A nearest-neighbor Sc(Si)–As(Si) pair in 4H-SiC in P63mc, #186 (4H polytype, charge +1, spin 1/2, on the hexagonal site of Si and the quasi-cubic site of Si, about Cs symmetry, nucleus: Sc with 5 C at 2.09 to 2.89 Å, part of the defect, 2.16 Å from the atom with the most spin) was studied in PBEsol on HSE06 geometries (remark: not checked against measurements), where its eQV_zz/h at the ⁴⁵Sc nucleus equals 13.4 MHz.